Simulation summary

[DD-RSH-CAM] Ga3AlP4 (space group P-43m), interstitial K, an ordered alloy (remark: this charge state isn't settled): shortest K–P bond length, q = -1 = 2.73 Å